- Ga4As3P in Pmm2: r2SCAN meta-GGA mass density 5.026 g/cc, mean nearest-neighbour (NN) spacing 2.409 angstrom, unit-cell edge length a 3.966 angstrom, unit-cell edge length b 7.936 angstrom, c-axis lattice parameter 5.612 angstrom, average of the 4 shortest interatomic distances from the P site 2.380 angstrom
- PrBiSe₂Cl₂ in P4mm, on the lattice of PrBiTe2Cl2: PBE+D3(BJ) net magnetic moment μ 0.33 μ_B/atom
- Al₂PBr in R3̄m, at 1.5 GPa: DFT-LDA volume 19.1 A^3/atom
- ZrTe2, sheet, -0.5% uniaxial strain along a shortest lattice vector: DFT (PBEsol) lowest zone-center optical phonon frequency (negative if imaginary) 98.08 cm⁻¹
- PbSb₂Te₄, freestanding sheet: RPBE ionization potential 4.91 eV
- Sr₂ZrSnO₆ in I4/m, +2% biaxial strain in the (110) plane, other dimensions held: PET-OMat-S (machine-learned potential) ΔE vs. the undeformed cell 11.93 meV/atom, average in-plane stress (tensile positive) 6.522 GPa
- GaVO₄ in Cmmm: DFT (PBE) formation energy from the elements -1.99 eV atom⁻¹
- VSe2 in Pnnm: DFT (PBE) mass density 5.939 g/cc, mean nearest-neighbour (NN) spacing 2.485 angstrom, unit-cell edge length a 5.470 angstrom, unit-cell edge length b 6.295 angstrom, c-axis lattice parameter 3.392 angstrom, average of the 3 shortest interatomic distances from the Se site 2.497 angstrom
- LiMgGa2Ge2 in P3m1: DFT (PBEsol) theoretical Eg 0.00 eV
- FeHf₂NbO₈ in Cmm2: HSE06 hybrid DFT net magnetic moment μ 0.42 μ_B/atom
- Hf₃ZrO₈ in P4̄2m, -2% uniaxial strain along [001]: r2SCAN meta-GGA (remark: doubtful: two programs disagree under PBEsol) minimum first-shell distance around Zr 2.087 angstrom, distance from Zr to its farthest first-shell neighbor 2.087 angstrom
- ZnHgI₄ in P4̄m2: r2SCAN+rVV10 volume 37.9 A^3/atom